First-principles data

Formula  System  Method  Remark  Result
bare WC(0001), ending in W  etch step CCl4(g) → CCl3 (on 3 W) + Cl (on 3 W) (CCl4 breaking its C-Cl bond), 0.88 nm² cell  r2SCAN+rVV10  -  ΔZPE_ads (before reaction) -0.03 eV; zero-point energy correction to the reaction energy, from separated reactants to product -0.01 eV
CHOH* → HCO* + H* on Ru(10-15)  -  harmonic transition-state theory on rev-vdW-DF2  this method missed its lab check on barriers  log₁₀ of the forward rate constant k_f (s⁻¹) at 200 °C 8.2; log₁₀ of the forward rate constant k_f (s⁻¹) at 300 °C 9.0; log₁₀ of the forward rate constant k_f (s⁻¹) at 400 °C 9.6; log10 of the backward rate constant in site⁻¹ s⁻¹ at 300 °C and unit coverages 0.6
Ni(CH2CHCH2)2 adsorbed on Si-terminated NiSi2(111)  -  RPBE//rev-vdW-DF2  the same calculation in rev-vdW-DF2 missed its lab check  energy of adsorption (negative = exothermic) -1.52 eV; E_form (ref. Ni(s), CH4(g), H2(g)) 6.24 eV
rupture of the Si–N linkage of Si(NH2)F2–N(SiH3)2 (a molecular model of silicon nitride) by HF and H3O⁺ acting together in water  explicit solvation by 3 extra waters, 1 molar etchant in preassociated form, associative channel  r2SCAN-D4/SMD//B3LYP-D4  this method missed its lab check; probably overstates the barrier, as another protonated group would leave first; ωB97M-V's Si-N barriers are far below those from measured etch rates  ΔG‡(25 °C, largest rise from reactants or any earlier minimum) 30.2 kJ/mol; base-10 logarithm of the per-bond Eyring rate in s⁻¹ at 25 °C and a pre-associated etchant concentration of 1 mol L⁻¹ 7.5